Computed values

r²SCAN, quasi-harmonic to first order predicts that BeGaBO4 [R-3] has a mean linear thermal expansion at 300 K by r2SCAN of 2.9 10⁻⁶/K, a mean linear thermal expansion from 300 to 1000 K by r2SCAN of 5.3 10⁻⁶/K, a mean Grüneisen parameter at 300 K by r2SCAN of 0.61 and a thermal pressure coefficient at 300 K by r2SCAN of 1.62 MPa/K. r²SCAN predicts that the Hg5CdS6 (110) surface [C2] has a surface energy of 0.2 J/m2. r²SCAN predicts that Ti2CO [R-3m] has a theoretical band gap of 0.0 eV. r²SCAN predicts that Li2MgGa [P4/nmm] has a theoretical band gap of 0.0 eV. rev-vdW-DF2 predicts that NaLiMo2O2Br2F8 [P-1] has a volume of 17 Å³/atom. derived from AMSET without the carriers' screening of phonons (r²SCAN's bands fitted to HSE06's, with spin-orbit coupling), and from the phonons' Boltzmann equation (r²SCAN) gives LuAgMgTe3 [R3m] (temperature: 300) a peak figure of merit with electrons at 600 K for the lattice scaled from 300 K of 1.35. a learned potential, quasi-harmonic to first order, on a structure that the potential relaxed and DFT didn't gives Sn3N4 [Fd-3m] a mean linear thermal expansion at 300 K by a learned potential of 4.7 10⁻⁶/K, a mean linear thermal expansion from 300 to 1000 K by a learned potential of 6.1 10⁻⁶/K, a mean Grüneisen parameter at 300 K by a learned potential of 1.15, a thermal pressure coefficient at 300 K by a learned potential of 2.67 MPa/K, a thermal expansion along a at 300 K by a learned potential of 4.7 10⁻⁶/K and a thermal expansion along b at 300 K by a learned potential of 4.7 10⁻⁶/K. HSE gives BeAl2SiN4 [I-42m] (temperature: 300) a lattice thermal conductivity in its best direction at 300 K by the Boltzmann equation in HSE06 of 126.84 W/(m K), a mean lattice thermal conductivity with one isotope of each element at 300 K by the Boltzmann equation in HSE06 of 115.39 W/(m K), a share of the heat-carrying phonons' scattering that is by four-phonon collisions at 300 K by the Boltzmann equation in HSE06 of 2.2 %, a free path beyond which half of the heat is carried at 300 K by the Boltzmann equation in HSE06 of 134.6 nm, a lattice thermal conductivity along a at 300 K by the Boltzmann equation in HSE06 of 107.87 W/(m K) and a lattice thermal conductivity along b at 300 K by the Boltzmann equation in HSE06 of 107.87 W/(m K). r²SCANh predicts that TiGeO3 [R-3] has a formation energy of -2.5 eV/atom. HSE gives Si2(CN2)N2 [Aea2] a theoretical least direct gap of 5.82 eV. HSE predicts that KSc2GaO5 [P63/mmc] has a theoretical band gap of 5.1 eV. rev-vdW-DF2 predicts that BiTe2 [P-3m1] has a volume of 34 Å³/atom. DD-r²SCANH with spin-orbit coupling predicts that GaZr2NbO8 [I-42m] has an excess of the least direct gap over the band gap by DD-r2SCANH of 0.16 eV. Meep, on r²SCAN gives TiTaB2 [Pmc21] a contrast of the mask's dense lines of 96.5 % and a mask's difference in best focus between two pitches of 5.7 nm. Boltzmann equation in PET-MAD, on a structure that the potential relaxed and DFT didn't predicts that Fe3Ga2Si3 [P-1] (temperature: 300) has a share of the lattice thermal conductivity that is tunnelling between modes at 300 K by the Boltzmann equation in a learned potential of 4.96 %, a share of the heat-carrying phonons' scattering that is by four-phonon collisions at 300 K by the Boltzmann equation in a learned potential of 3.6 %, a free path beyond which half of the heat is carried at 300 K by the Boltzmann equation in a learned potential of 40.4 nm, a lattice thermal conductivity along a at 300 K by the Boltzmann equation in a learned potential of 7.24 W/(m K), a lattice thermal conductivity along b at 300 K by the Boltzmann equation in a learned potential of 6.75 W/(m K) and a lattice thermal conductivity along c at 300 K by the Boltzmann equation in a learned potential of 6.56 W/(m K). r²SCAN+U gives CrPO4 [Cmmm] (temperature: 300, grain: 20) (remark: without scattering by spins) a lattice thermal conductivity in its best direction at 300 K by the Boltzmann equation in r2SCAN+U of 61.55 W/(m K), a mean lattice thermal conductivity with one isotope of each element at 300 K by the Boltzmann equation in r2SCAN+U of 50.85 W/(m K), a lattice thermal conductivity along a at 300 K by the Boltzmann equation in r2SCAN+U of 28.99 W/(m K), a lattice thermal conductivity along b at 300 K by the Boltzmann equation in r2SCAN+U of 60.65 W/(m K) and a lattice thermal conductivity along c at 300 K by the Boltzmann equation in r2SCAN+U of 61.55 W/(m K). r²SCAN predicts that NaAlTe2 [C2/c] has a formation energy of -0.8 eV/atom. Meep, on PBEsol predicts that TiWRe2 [R-3m] (gap: HSE06, wavelength: 365, period: 100, width: 30, height: 150) has a wire grid's extinction ratio at 365 nm of 46.5 dB and a wire grid's transmittance at 365 nm of 60 %. r²SCAN predicts that the CuP2 (111) surface [P21/c] has a surface energy of 0.8 J/m2. Boltzmann equation in PET-MAD, on a structure that the potential relaxed and DFT didn't predicts that RbAgIn2Se4 [R-3m] (temperature: 300) has a mean lattice thermal conductivity at 300 K by the Boltzmann equation in a learned potential of 0.83 W/(m K), a lattice thermal conductivity in its best direction at 300 K by the Boltzmann equation in a learned potential of 0.97 W/(m K), a lattice thermal conductivity in its worst direction at 300 K by the Boltzmann equation in a learned potential of 0.56 W/(m K), a ratio of the best direction's lattice thermal conductivity to the worst's at 300 K by the Boltzmann equation in a learned potential of 1.72, a mean lattice thermal conductivity with one isotope of each element at 300 K by the Boltzmann equation in a learned potential of 0.83 W/(m K) and a mean width of the phonons, as a share of their frequency, at 300 K by the Boltzmann equation in a learned potential of 7.49 %. r²SCAN predicts that Hg3BeS4 [I-42m] (remark: without LO-TO splitting) has a highest zone-center phonon of 488 cm-1. r²SCAN+rVV10 predicts that the BeTe (11-20) surface [P63mc] has a surface energy of 0.6 J/m2. r²SCAN predicts that Nb2MoB6 [R-3m] has a formation energy of -0.6 eV/atom. r²SCAN gives CrTi3O3N3 [R3] a formation energy of -2.2 eV/atom. r²SCAN gives YSc2Zr [R-3m] (spin-orbit: if heavy) a logarithmic mean energy of the phonons that couple in r2SCAN, with any correction for spin-orbit coupling of 11.5 meV, a London penetration depth without defects in r2SCAN, with any correction for spin-orbit coupling of 88 nm, a coherence length without defects in r2SCAN, with any correction for spin-orbit coupling of 19 nm, a spread of the superconducting gap over the Fermi surface in r2SCAN, with any correction for spin-orbit coupling of 83 % and a product of λ and the phonons' mean square energy in r2SCAN, with any correction for spin-orbit coupling of 190 meV². r²SCAN predicts that Ca3Al2Ge3O12 garnet has a magnetic moment of 0.0 μB/atom. r²SCAN predicts that BaCa2MgCd5AsP5 [Cm] has a hole mass in the lightest direction of 0.39 mₑ and a ratio of r2SCAN's gap to the mean electron mass of 7.1 eV/mₑ. r²SCAN+rVV10 predicts that Pb4MgSe5 [I4/m] has a formation energy of -0.8 eV/atom. r²SCAN predicts that La4IrO7 [C2/m] has a density of 7.66 g/cm³, an energy above competing phases of 60 meV/atom, a cohesive energy of 6.71 eV/atom and a states at Fermi level of 0.17 per eV per atom. r²SCAN gives TiAlGe [Cmcm] a density of 5.20 g/cm³, an energy above competing phases of 46 meV/atom, a cohesive energy of 4.50 eV/atom and a states at Fermi level of 0.40 per eV per atom. r²SCAN, from the optical spectrum predicts that PtAlSi [F-43m] has a plasma energy of the free electrons of 7.27 eV. r²SCAN+rVV10 predicts that the Mg2InSbTe2 (11-23) surface [R3m] has a surface energy of 0.5 J/m2.